Calculated properties

## V8Cr2Mn [C2/m, #12]
r2SCAN meta-GGA results
resistivity times mean free path along worst axis: 10.4 ×10⁻¹⁶ Ω m²
spin polarisation of current: 35 %

## Mg2ZnAl9 [P4/mmm, #123]
r2SCAN meta-GGA results
resistivity times mean free path along worst axis: 8.09 ×10⁻¹⁶ Ω m²

## Fe3CoAs8 [P2/m]
r2SCAN meta-GGA results
resistivity times mean free path along worst axis: 307 ×10⁻¹⁶ Ω m²
spin polarisation of current: 20 %

## HfMnRh6 [P4/mmm, #123]
r2SCAN meta-GGA results
resistivity times mean free path along worst axis: 11.6 ×10⁻¹⁶ Ω m²

## NdRhGe [Pnma, #62]
r2SCAN meta-GGA results
resistivity times mean free path along worst axis: 26.3 ×10⁻¹⁶ Ω m²

## Cu5Au6As [Immm, #71]
r2SCAN meta-GGA results
resistivity times mean free path along worst axis: 19.5 ×10⁻¹⁶ Ω m²

## Fe2Co3Ge [P-3m1]
r2SCAN meta-GGA results
resistivity times mean free path along worst axis: 20.0 ×10⁻¹⁶ Ω m²
spin polarisation of current: 95 %

## SrSb3 [C2/m, #12]
r2SCAN+rVV10 results
resistivity times mean free path along worst axis: 163 ×10⁻¹⁶ Ω m²

## Sr2CaGa2 [P4/mbm, #127]
r2SCAN meta-GGA results
resistivity times mean free path along worst axis: 27.7 ×10⁻¹⁶ Ω m²
spin polarisation of current: -4 %

## Sc2HfAl6 [P6/mmm, #191]
r2SCAN meta-GGA results
resistivity times mean free path along worst axis: 32.6 ×10⁻¹⁶ Ω m²

## La2Mg6Ag3 [P-62m, #189]
r2SCAN meta-GGA results
resistivity times mean free path along worst axis: 23.1 ×10⁻¹⁶ Ω m²
spin polarisation of current: -4 %

## Mg2AuZn3 [Fmmm, #69]
r2SCAN meta-GGA results
resistivity times mean free path along worst axis: 11.4 ×10⁻¹⁶ Ω m²